Computed values

Q: What does DFT (PBEsol) give for HfAlNbN3 (space group P-3m1) (P-3m1 order with 33% unlike pairs)?
A: The density of states within about 0.4 eV of the Fermi level is 0.254 states/eV per atom and the energy relative to the P3m1 order is 16.27 meV/atom.

Q: What does DFT (r2SCAN) give for La2CoGa8 (space group P4/mmm) (+2% uniaxial strain along [100], other dimensions held)?
A: The density of states within about 0.4 eV of the Fermi level is 0.391 states/eV per atom, the energy relative to the unstrained cell is 3.510 meV/atom and the uniaxial stress, positive in tension is 2.875 GPa.

Q: What does DFT (PBEsol) give for beta-As₂Cu₂O₇ (uniaxially strained by -1.6% along [001])?
A: The density of states within about 0.4 eV of the Fermi level is 0.244 states/eV per atom, the spin polarisation near the Fermi level is 0.74 %, the largest spin moment on one atom is 0.552 μB, the energy relative to the unstrained cell is 0.779 meV/atom and the uniaxial stress, positive in tension is -1.044 GPa.

Task: estimate the DFT (LDA) result for Al₃Ga₃N₅P (space group Pmm2) (uniaxially strained by -0.5% along [010]).
Answer: density of states within about 0.4 eV of the Fermi level 0.043 states/eV per atom